First-principles data

[DFT-r2SCAN] beta-Si3N4 (space group P63/m), interstitial Ir, charge -3 (remark: such values missed their lab check): N 1s binding energy shift relative to defect-free bulk in the initial-state approximation (single atom 2.6 Å from the defect centre) = -1.04 eV, N 1s binding energy shift relative to defect-free bulk in the initial-state approximation (single atom 2.7 Å from the defect centre) = -0.66 eV, N 1s binding energy shift relative to defect-free bulk in the initial-state approximation (single atom 2.8 Å from the defect centre) = -2.26 eV, initial-state N 1s core-level shift (CLS) in binding energy vs. pristine bulk, mean over 2 atoms 2.9 Å from the defect centre = -2.12 eV, initial-state N 1s core-level shift (CLS) in binding energy vs. pristine bulk, mean over 2 atoms 3.0 Å from the defect centre = -1.69 eV, initial-state N 1s core-level shift (CLS) in binding energy vs. pristine bulk, mean over 2 atoms 3.2 Å from the defect centre = -0.92 eV